{"formula": "monoclinic (P21/c) Hf0.5Zr0.5O2 with Al on 3.12% of the cation sites and Ta on 3.12% of the cation sites", "case": "stress-free, one quasi-random Hf15Zr15AlTaO64 cell", "xc": "HSE06", "remark": "not checked against measurements", "calculated band gap (counting any defect levels) [eV]": 5.24}